r²SCAN predicts that the (110) AgMg2GaS4 surface in Pmn2_1 has a surface formation energy of 0.5 J m-2.
r²SCAN predicts that the (111) Zr2Co3Ge4 surface in Cmce has a surface formation energy of 1.6 J m-2.
r²SCAN gives the (0001) SmMn6Sn6 surface in P6/mmm a surface formation energy of 0.9 J m-2.
r2SCAN+U gives the (011) CaMnSnO4 surface in Pmc2_1 (remark: may be polar) a surface formation energy of 1.1 J m-2.
r²SCAN gives the (112) scheelite-type AgReO4 surface a surface formation energy of 0.2 J m-2.
r²SCAN predicts that the (001) Cr5Si surface in Cmmm has a surface formation energy of 2.2 J m-2.
r2SCAN+rVV10 predicts that the (110) Tm2Hg surface in I4/mmm has a surface formation energy of 1.2 J m-2.
r²SCAN gives the (001) surface of stannite Cu2ZnSiTe4 in I-42m a surface formation energy of 0.4 J m-2.
r²SCAN predicts that the (110) Y3In5O12 surface in Ia-3d has a surface formation energy of 1.7 J m-2.
r²SCAN gives the (21-31) Ba2Cd6Sn3 surface in P-62m a surface formation energy of 0.6 J m-2.
r²SCAN gives the (0001) surface of In3Se2S2 in R-3m a surface formation energy of 0.0 J m-2.
r²SCAN predicts that the (11-20) surface of MgZnTeSe in P3m1 has a surface formation energy of 0.4 J m-2.
r2SCAN+rVV10 gives the (110) surface of NdGaSb2 in I-42d a surface formation energy of 0.9 J m-2.
r²SCAN gives the (111) surface of TiVB2 in Amm2 a surface formation energy of 3.2 J m-2.
r²SCAN predicts that the (110) LaRh3P surface in P4mm has a surface formation energy of 1.6 J m-2.
r2SCAN+rVV10 predicts that the (20-1) monoclinic Dy2O3 surface has a surface formation energy of 1.1 J m-2.
r²SCAN gives the (102) ordered InSb0.5P0.5 surface in I-42d a surface formation energy of 0.6 J m-2.
r²SCAN gives the (211) Sc12Co6Al surface in Im-3 a surface formation energy of 1.6 J m-2.
r2SCAN+rVV10 gives the (211) surface of ZnSiBi2 in P-4m2 a surface formation energy of 0.5 J m-2.
r²SCAN gives the (10-10) MnCuSb2 surface in P-3m1 a surface formation energy of 0.6 J m-2.
r²SCAN predicts that the (130) Ba4LaO(BO3)3 surface in Cm has a surface formation energy of 0.7 J m-2.
r2SCAN+rVV10 predicts that the (10-11) MgBe2N2 surface in P-3m1 has a surface formation energy of 1.4 J m-2.
r²SCAN gives the (201) RaSrZr2O6 surface in P4/mmm (remark: perhaps lowered by a distortion) a surface formation energy of 1.2 J m-2.
r2SCAN+rVV10 gives the (001) surface of Bi3ScS6 in P21/m a surface formation energy of 0.5 J m-2.